Simulation summary

compound; symmetry; method; result; observed
trigonal Pd2AgO3; P-3m1, no. 164; r2SCAN + spin-orbit coupling; "VB spin splitting 0.00 meV; spin-splitting parameter α of the valence band 0.00 eV Å; SOC-induced conduction-band spin splitting 0.00 meV; conduction band spin splitting parameter αc 0.00 eV Å"; -
defect stannite cadmium indium telluride; -; hybrid DFT (HSE06); "computed minimum direct energy gap 1.35 eV; computed SOC-corrected band gap 1.06 eV; computed minimum vertical band gap in the presence of SOC 1.06 eV"; CdIn2Te4 (I-4): smallest direct gap 1.25 eV (293 K, unpolarized, optical absorption), band gap 1.15 eV (293 K, indirect, unpolarized, optical absorption)